DFT results

[DFT (r2SCAN)] AuCuHfMg [F4̄3m]: unscreened plasma frequency = 4.91 eV, rms Fermi velocity ⟨v_F²⟩^(1/2) = 6.04 ×10⁵ m/s, product of electrical resistivity ρ and carrier mean free path λ = 13.2 ×10⁻¹⁶ Ω m²
[DFT (r2SCAN)] AsPt₂SbSr [P4/nmm]: unscreened plasma frequency = 4.19 eV, rms Fermi velocity ⟨v_F²⟩^(1/2) = 5.26 ×10⁵ m/s, product of electrical resistivity ρ and carrier mean free path λ = 17.6 ×10⁻¹⁶ Ω m², minimum plasma frequency = 2.27 eV, largest principal plasma frequency = 4.87 eV, best-axis ρλ = 13.2 ×10⁻¹⁶ Ω m²
[DFT (r2SCAN)] CGeMn₃ [Pm3̄m]: unscreened plasma frequency = 2.81 eV, rms Fermi velocity ⟨v_F²⟩^(1/2) = 2.47 ×10⁵ m/s, product of electrical resistivity ρ and carrier mean free path λ = 17.1 ×10⁻¹⁶ Ω m²
[DFT (r2SCAN)] InZn₂Zr₂ [Cmmm]: unscreened plasma frequency = 3.34 eV, rms Fermi velocity ⟨v_F²⟩^(1/2) = 4.26 ×10⁵ m/s, product of electrical resistivity ρ and carrier mean free path λ = 19.4 ×10⁻¹⁶ Ω m², minimum plasma frequency = 3.03 eV, largest principal plasma frequency = 3.76 eV, best-axis ρλ = 15.6 ×10⁻¹⁶ Ω m²